DFT results

compound & space group & case & method & result \\
\hline
Al3 Nb2 Pt1(10$\bar{1}$0) surface & No. 194 & 13.5 Å film & r2SCAN+SOC & work function Φ 3.98 eV \\
ordered Hg$_{0.5}$Zn$_{0.5}$S$_{0.5}$Te$_{0.25}$Se$_{0.25}$ & No. 8 & - & vdW-DF-C09 & E$_f$ -0.38 eV per atom \\